Calculated properties

Compound & System & Theory & Remark & Log10 of the uptake rate on Ru(0001) over that on SiO2 (250 °C) & Log10 of the uptake rate on Ru(0001) over that on SiO2 (400 °C) & Log10 of the uptake rate on Ru(0001) over that on SiO2 (550 °C) \\
\hline
Ru(0001) (clean) vs. a-SiO$_2$ (4.1 OH nm⁻²) & initial uptake of MoCl5 after the inhibitor butanal (100 Pa; a full layer wherever it stays), 10 Pa precursor partial pressure & transition-state theory on optB88-vdW//r²SCAN+rVV10 (no better than guessing on published processes) & r2SCAN+rVV10 missed its lab check on sticking probabilities; first steps on ideal surfaces, not a film's selectivity; one patch of a glass that a learned potential made; the slab has a lower form; this approach missed its lab check on selectivity; uptake on Ru(0001) is rough; uptake on SiO2 may be too low & 0.0 & 0.4 & 0.7 \\